Computed values

Q: What does PBE0@PBE give for aluminum thiophosphate (AlPS4) in No. 82?
A: The computed Eg is 4.31 eV.